First-principles data

compound  symmetry  case  method  remark  result
P2S3  P-1  -  HSE06+D3(BJ)  -  theoretical band gap 2.70 eV
Zr2RhNiCu2Al2  P-4m2  -  GGA-PBEsol  without LO-TO splitting  highest zone-center phonon 297 cm-1
VTi2SiC4  P3m1  on the lattice of WTi2SiC4  HSE  -  theoretical band gap 0.00 eV
HfSn3O8  I-42m  -  HSE  -  volume 11.3 Å³/atom